First-principles data

1. InGa5P6 (#146): hybrid DFT (HSE06) a-axis length 6.763 Å, cell parameter along the c axis 19.28 Å, volumetric mass density 4.235 g cm⁻³, mean nearest-neighbour (NN) spacing 2.379 Å
2. InGa3NAs3 (#6), +3% (010) biaxial strain: DFT (r2SCAN) a-axis length 5.588 Å, unit-cell edge length b 3.799 Å, cell parameter along the c axis 8.112 Å, volumetric mass density 5.427 g cm⁻³, mean nearest-neighbour (NN) spacing 2.273 Å, minimum first-shell distance around As 2.430 Å